DFT-PBE gives BaCa2F6 (P-3m1) (P-3m1 order with 17% unlike pairs) (remark: doubtful: it includes the strain energy of another functional's geometry) a configurational energy relative to the ordered P-3m1 structure containing 33% unlike pairs of -3.966 meV/atom.

DFT (LDA) predicts that Sc₃C₂F (P-3m1) (P-3m1 order with 17% unlike pairs) (remark: doubtful: it includes the strain energy of another functional's geometry) has a configurational energy relative to the ordered P-3m1 structure containing 33% unlike pairs of 311.1 meV/atom.

DFT-PBEsol gives BaSr₂O₃ (P-3m1) (P3m1 order with 17% unlike pairs) a configurational energy relative to the ordered P-3m1 structure containing 33% unlike pairs of 0.609 meV/atom.

PET-OMAD-S (machine-learned potential) predicts that VHfTaC₃ (P-3m1) (P-3m1 order with 0% unlike pairs) has a configurational energy relative to the ordered P-3m1 structure containing 33% unlike pairs of 17.35 meV/atom.